DFT results

1. PbF4 (I4/mmm), sheet, 2 layers: r2SCAN+rVV10 mean electron mass 0.82 m_e
2. tetragonal ordered Sc<sub>0.6</sub>Ga<sub>0.4</sub>N (I4/mmm): mBJ mean electron mass 0.40 m_e
3. rhombohedral MgHgZn<sub>3</sub>S<sub>5</sub> (R3m): DFT (LDA) mean electron mass 0.13 m_e
4. tetragonal Y<sub>2</sub>Sc<sub>2</sub>InN<sub>5</sub> (I4/mmm): DFT-PBE mean electron mass 0.26 m_e